With r2SCAN shifted to the HSE06 gap + SOC, we obtain for SnPbHg2Cs4 (Amm2) a calculated E_onset − E_g of 0.08 eV, a photon energy hν at the 10 per micron onset of direct absorption of 1.41 eV, an optical absorption coefficient for vertical transitions at a wavelength of 589 nm of 55 per μm and a theoretical maximum power conversion efficiency of a 0.5 μm thick solar cell from direct absorption of 22.4 %.
Calculations on Sc4Pt2Ag3 (P-3m1) with r²SCAN yield a DOS(E_F) (with SOC) of 0.60 per eV per atom.
With HSE, we obtain for In2AgS3Cl (R-3m) a calculated band gap of 1.94 eV.
With r²SCAN, we obtain for Al2La3Ge2 (Immm) an electron occupation of the 5d subshell per lanthanum atom of 2.2, an occupied La 5d band centre relative to E_F of -1.63 eV, an electron occupation of the 4f subshell per lanthanum atom of 0.1, an occupied La 4f band centre relative to E_F of -1.52 eV, an electron occupation of the 3p subshell per aluminum atom of 2.1 and an occupied Al 3p band centre relative to E_F of -2.64 eV.